DFT results

1. tetragonal MoNbV2 in P4/mmm, neutral niobium-on-molybdenum antisite defect (Nb(Mo)), 32-atom cell, from the pure elements: PET-OMat-S (machine-learned potential) energy of formation 0.4 eV
2. CdZn2STe2 in P3m1, neutral Te-on-S antisite, 24-atom cell, from the pure elements: BLYP+D3(BJ) (remark: doubtful: it includes the strain energy of another functional's geometry) energy of formation 1.3 eV
3. tetragonal MgPt2SrZn in I-4m2, neutral zinc-on-platinum antisite defect (ZnPt), 25-atom cell, from the pure elements: DFT-PBEsol energy of formation 1.2 eV
4. monoclinic AsCs2Te3 in P2_1/c, neutral cesium self-interstitial (Cs(i)), 24-atom cell, from the pure elements: DFT (LDA) (remark: doubtful: it includes the strain energy of another functional's geometry) energy of formation -1.1 eV
5. trigonal Al9CuMo2 in P312, neutral interstitial carbon (C(i)), 36-atom cell, from the pure elements: r2SCAN+rVV10 energy of formation 1.0 eV
6. monoclinic AgCsRbSb in P2_1/m, neutral silver self-interstitial (Ag(i)), 32-atom cell, from the pure elements: DFT-PBEsol (remark: doubtful: the cell, or its vacuum, may be too small for this result) energy of formation 1.6 eV
7. cubic InNiTiZn in F-43m, neutral vacancy on the nickel sublattice (VNi), 32-atom cell, from the pure elements: DFT-PBEsol energy of formation 1.2 eV
8. tetragonal Bi2Pd9Zn in P4/mmm, neutral zinc-on-bismuth antisite defect (ZnBi), 24-atom cell, from the pure elements: PET-MAD-S 1.6 (machine-learned potential) energy of formation -0.2 eV
9. orthorhombic Al6Co2Ni3Rh in Amm2, neutral aluminum-on-nickel antisite defect (AlNi) (site 2 of 3), 24-atom cell, from the pure elements: DFT-PBEsol energy of formation 1.8 eV
10. tetragonal C4Mo3Ta3 in P4mm, neutral vacancy on the tantalum sublattice (VTa) (site 1 of 3), 40-atom cell, from the pure elements: r2SCAN+SOC (remark: doubtful: it includes the strain energy of another functional's geometry) energy of formation 4.3 eV
11. rhombohedral Ag6Pt7 in R-3m, neutral silver-on-platinum antisite defect (AgPt) (6-fold site), 52-atom cell, Ag-rich: DFT-PBEsol (remark: doubtful) energy of formation 0.6 eV
12. nordenskiöldine (B2CaO6Sn), neutral vacancy on the calcium sublattice (VCa), 40-atom cell, from the pure elements: DFT-HSE06 (remark: doubtful: it includes the strain energy of another functional's geometry) energy of formation 12.8 eV